Calculated properties

compound; symmetry; system; functional; remark; result
ScInO3; P2/m; on the lattice of GaInO3; PBEsol; -; electron band mass 0.55 m0
Fe2Co5Ni5; C2/m; -; PET-OMat-S (machine-learned potential); -; min. optical phonon freq. at Γ (imag. as negative) 147.0 cm-1
C10H8I2N2Ni; C2/c; -; PBEsol; doubtful: it includes the strain energy of another functional's geometry; E_f -0.09 eV atom⁻¹
V7Ru; I4/mmm; -; r²SCAN; -; DOS within ~0.2 eV of EF 1.080 states/eV per atom
Ti8Si2C3N; Cm; [001]–[010] shear strain: +3%; HSEsol; -; "DOS within ~0.4 eV of EF 0.312 states/eV per atom; strain energy per atom 5.762 meV atom⁻¹; shear stress σs 5.082 GPa"
V5Pb; Cmmm; -; PBEsol; -; V/N 14.5 Å3/atom
ordered Hf0.75Zr0.25O2; I-42m; (001) in-plane biaxial strain of +1%; LDA; doubtful; harmonic mean of the directional hole effective masses 1.465 m0
VMoB2; Pm; -; r²SCAN+rVV10; -; DOS within ~0.4 eV of EF 0.431 states/eV per atom
C24H20Si; P-42_1c; -; LDA; -; theoretical VBM–CBM gap 3.97 eV
Ru3AgCo3; R3m; on the lattice of Ru3CuCo3; r²SCAN; -; "DOS within ~0.2 eV of EF 1.039 states/eV per atom; electron spin polarization in an energy window around EF -6.37 %; maximum site-projected spin moment 2.010 Bohr magnetons"
ordered Cd0.75Hg0.25Se; Pm; (100) in-plane biaxial strain of -3.6%; LDA; -; "strain energy per atom 20.30 meV atom⁻¹; average in-plane stress (tensile positive) -3.302 GPa"
Ti2Au2C; R-3m; -; r²SCAN; -; "C33 266.8 GPa; C44 58.76 GPa; Poisson's ratio (Voigt–Reuss–Hill average) 0.320; vL (polycrystal) 4.607 km s⁻¹; S-wave velocity of the polycrystalline material 2.368 km s⁻¹; θD from the mean sound velocity 322.4 K"
Ga2AlTe4; P1; -; WC; -; theoretical VBM–CBM gap 0.00 eV
ordered Hg0.4Cd0.6Se0.8Te0.2; Imm2; +2% biaxial strain parallel to (100), zero out-of-plane strain; HSE06; -; theoretical direct gap Eg,dir 0.513 eV
Mg6SeS2Te3; P31m; +1% biaxial strain parallel to (0001), zero out-of-plane strain; r²SCAN0; -; theoretical direct gap Eg,dir 3.451 eV
NbMo2Se2Te4; P3m1; -; vdW-DF-cx; -; E_f -0.45 eV atom⁻¹